Computed values

- Hf₃Ge₂ [P4/mbm], (211) surface plane: r²SCAN (remark: on (211), next to Hf) energy of H2O's fragments side by side in r2SCAN -3.78 eV